{"compound": "CaNi3Se4", "space_group": "P21/c", "method": "DFT-r2SCAN", "formation enthalpy [eV/atom]": -0.75}